PBE+D3(BJ) predicts that Ag substituting for Zn in BeZnO2 (I-42d) (1 in 10) (remark: doubtful: it includes the strain energy of another functional's geometry) has a substitution energy of 3.83 eV.

PET-OMAD-S+D3(BJ) (machine-learned potential) gives Sn substituting for In in InGa3Se3S (P3m1) (1 in 4) a substitution energy of 0.46 eV.

WC predicts that I substituting for Se in PdSe2 (Pa-3) (1 in 16) (remark: doubtful: it includes the strain energy of another functional's geometry) has a substitution energy of 0.56 eV.

vdW-DF-cx predicts that In substituting for Sn (site 1 of 2) in Sn2GeSiO8 (Imm2) (1 in 8) (remark: doubtful: it includes the strain energy of another functional's geometry) has a substitution energy of 1.78 eV.

DFT (PBEsol) predicts that P substituting for Se (site 1 of 3) in a sheet of PdTa2S3Se3 (1 in 9) (remark: doubtful: it includes the strain energy of another functional's geometry) has a substitution energy of 1.23 eV.

PET-MAD-S 1.6 (machine-learned potential) gives Ge substituting for Sb in InAlSb2 (P-4m2) (1 in 16) a substitution energy of 0.71 eV.

BLYP gives Si on a lattice site (SiC) in C (No. 227) (sublattice concentration 1/54) (remark: doubtful: it includes the strain energy of another functional's geometry) a substitution energy of 3.94 eV.

PET-OMat-S (machine-learned potential) gives an In substitutional on Mo (InMo) in TaMoS4 (No. 187) (sublattice concentration 1/4) (remark: doubtful: it includes the strain energy of another functional's geometry) a substitution energy of 4.13 eV.

SevenNet-0 (machine-learned potential) predicts that a Pt substitutional on Hf (PtHf) in a sheet of HfSe2 (sublattice concentration 1/12) has a substitution energy of 3.65 eV.

DFT (PBEsol) gives Nb substituting for Zr in rock-salt ZrN (Fm-3m) (1 in 16) a substitution energy of 1.53 eV.

DFT (PBE) predicts that an In substitutional on Ga (InGa) in GaAl3PAs3 (No. 160) (sublattice concentration 1/4) has a substitution energy of 0.28 eV.

DFT (LDA) predicts that a P substitutional on C (PC) (site 2 of 6) in TiSiC2 (No. 156) (sublattice concentration 1/24) (remark: doubtful: it includes the strain energy of another functional's geometry) has a substitution energy of 1.20 eV.

DFT (PBE) predicts that a Zn substitutional on In (ZnIn) in ordered In0.5Al0.5As (No. 160) (-1.2% (0001) biaxial strain ({111} of the parent cubic lattice), 1 out of 7 replaced) has a substitution energy of 0.37 eV.

PET-OMAD-S (machine-learned potential) gives B substituting for Ag in hcp Ag (P63/mmc) (1 in 36) a substitution energy of 3.01 eV.

DFT (PBEsol) predicts that an In substitutional on Ti (InTi) in rutile (TiO2) (sublattice concentration 1/8) has a substitution energy of 6.49 eV.

MACE-MPA-0+D3(BJ) (machine-learned potential) gives Se substituting for As in Ga2AlP2As (P3m1) (1 in 4) a substitution energy of -0.31 eV.

DFT (PBEsol) predicts that an In substitutional on Mg (InMg) (site 1 of 2) in MgS (No. 186) (sublattice concentration 1/16) has a substitution energy of 2.84 eV.

PET-MAD-S 1.6 (machine-learned potential) predicts that In substituting for Mg (next to 3 Bi and 3 Sb) in Mg3SbBi (P3m1) (under -0.8% of biaxial strain in the (0001) plane, 1 in 18) has a substitution energy of 0.93 eV.

DFT (PBE) gives a Bi substitutional on As (BiAs) (site 4 of 5) in ordered Ga0.6Al0.4As (No. 8) (sublattice concentration 1/15) a substitution energy of 1.15 eV.

PBE+D3(BJ) predicts that a P substitutional on S (PS) in ordered GaTe0.75S0.25 (No. 156) (sublattice concentration 1/4) has a substitution energy of 1.24 eV.

DFT (PBEsol) predicts that a Zr substitutional on Ti (ZrTi) in BaPbTi2O6 (No. 107) (sublattice concentration 1/6) has a substitution energy of -0.70 eV.

TPSS predicts that a vanadium substitutional on Hf in NaCl-type HfC (sublattice concentration 1/16) (remark: doubtful: it includes the strain energy of another functional's geometry) has a substitution energy of 2.01 eV.

rSCAN predicts that a Ga substitutional on Mg (GaMg) in Mg4SnSiO8 (No. 216) (sublattice concentration 1/8) (remark: doubtful: it includes the strain energy of another functional's geometry) has a substitution energy of 4.29 eV.

DFT (LDA) predicts that an In substitutional on Zn (InZn) in a sheet of ZnGa2S4 (sublattice concentration 1/4) (remark: doubtful: it includes the strain energy of another functional's geometry) has a substitution energy of 0.68 eV.

MACE-MPA-0+D3(BJ) (machine-learned potential) gives a P substitutional on Si (PSi) (site 1 of 5) in SnSi5C6 (No. 156) (sublattice concentration 1/15) a substitution energy of 1.10 eV.

PET-OMat-S (machine-learned potential) gives B substituting for Zn (site 2 of 3) in Cd2Zn3S5 (Cm) (1 in 9) a substitution energy of 2.95 eV.

DFT (PBE) predicts that a Si substitutional on P (SiP) (next to 3 Al and 1 In) in In5Al3P2Sb6 (No. 6) (sublattice concentration 1/4) (remark: doubtful: it includes the strain energy of another functional's geometry) has a substitution energy of 1.24 eV.

LAK predicts that a Nb substitutional on Ta (NbTa) in Ta2O5 (No. 65) (sublattice concentration 1/8) (remark: doubtful: it includes the strain energy of another functional's geometry) has a substitution energy of 1.49 eV.

DFT (PBEsol) predicts that a Sc substitutional on Nb (ScNb) in YNbSi4 (No. 5) (sublattice concentration 1/5) has a substitution energy of -0.45 eV.

PBE+D3(BJ) gives a P substitutional on S (PS) (site 3 of 5) in Ta2Mo2S5Te3 (No. 8) (sublattice concentration 1/10) a substitution energy of 2.02 eV.

DFT (PBEsol) predicts that a P substitutional on S (PS) in Li2S (No. 71) ((110)-oriented, in-plane biaxial strain of +3.6%, 1 of 8 sites doped) has a substitution energy of 3.69 eV.

DFT (PBE) gives an Y substitutional on Zr (YZr) in ordered Hf0.5Zr0.5O2 (No. 4) (sublattice concentration 1/4) a substitution energy of 2.26 eV.